Calculated properties

Q: What does r2SCAN give for CuHf2N3(0001) (space group R-3m)?
A: The surface formation energy is 1.4 J m-2.

Q: What does r2SCAN give for Lu6V36C35 (space group C2/m)?
A: The bulk modulus B_0 is 214 GPa.

Q: What does PBEsol give for RaPd5 (space group P6/mmm)?
A: The cell volume per atom is 19 Å3/atom.

Task: estimate the r2SCAN+U result for a neutral Li-site vacancy (VLi) in LiMg2NiO4 (space group C2/m).
Answer: ΔM_tot per vacancy -3 Bohr magnetons

Q: What does r2SCAN give for Pt7Zn (space group Fm-3m)?
A: The shear modulus G is 67 GPa and the elastic modulus (E) is 185 GPa.

Q: What does HSE06+D3 give for Cs3NaW2S8 (space group P-3m1)?
A: The ΔH_f is -1.0 eV per atom.

Task: estimate the r2SCAN+rVV10 result for MgHg2Se2S(310) (space group Cmc21).
Answer: surface formation energy 0.4 J m-2

Task: estimate the r2SCAN result for Hf12O23 (space group P1).
Answer: r2SCAN-calculated ε_inf 4.94

Task: estimate the r2SCAN result for ZrCuSb (space group F-43m).
Answer: cell volume per atom 20 Å3/atom

Task: estimate the r2SCAN result for NaSr5GeSe5 (space group C2) (non-spin-polarized).
Answer: calculated minimum vertical gap between the valence and conduction bands 1.92 eV

Q: What does r2SCAN give for Li2Ca2SiTe (space group P21/c)?
A: The cell volume per atom is 23 Å3/atom.

Task: estimate the HSE06 result for Li4MgO3 (space group P2/c).
Answer: cell volume per atom 9 Å3/atom

Task: estimate the r2SCAN result for a dilute Cu solute in Ti4V2C5 (space group C2/m).
Answer: enthalpy of solution of Cu 3.25 eV, dissolution energy of copper at saturation 3.25 eV, Cu impurity relaxation volume Ω_rel 9.2 Å^3 and change in heat of solution ΔH_sol on going from the elemental reference to saturation 0.00 eV

Q: What does r2SCAN+U+rVV10 give for NaCa6MnW8O32 (space group P1)?
A: The crystallographic density D_x is 6.38 g/cm³ and the energy above the convex hull of competing phases is 33 meV/atom.

Q: What does r2SCAN give for CoPdPt (space group P3m1) (remark: the magnetic order is undecided)?
A: The site magnetic moment (max.) is 2.23 Bohr magnetons, the saturation magnetic polarisation J_s is 0.00 T, the absolute value of the spin polarization at E_F is 0.00 % and the energy of the lowest non-ferromagnetic order relative to the ferromagnetic state is -1 meV per magnetic atom.

Q: What does r2SCAN give for Cs2MgBr2Cl2 (space group I4/mmm)?
A: The cell volume per atom is 34 Å3/atom.